Computed values

With r2SCAN+rVV10, we obtain for As₃₅Ga₁₈In₁₇MnTe in Pm, #6 a largest site-resolved magnetic moment of 4.12 μB, a net magnetization of 0.00 T and an energy gain of the FM state over the most stable alternative spin configuration of -5 meV per magnetic atom.
Calculations on Cu₁₁GdO₁₆P₄ in Pm, #6 with DFT (r2SCAN) (remark: the magnetic order is undecided) yield a largest site-resolved magnetic moment of 6.84 μB, a net magnetization of 0.26 T and an energy gain of the FM state over the most stable alternative spin configuration of -1 meV per magnetic atom.